Calculations on CoNiAs in No. 189 with SCAN (remark: doubtful: it includes the strain energy of another functional's geometry) yield an E_f of -0.16 eV per atom.
Calculations on Ca6MgCd3Ga2 in No. 107 with SOGGA yield an E_f of -0.32 eV per atom.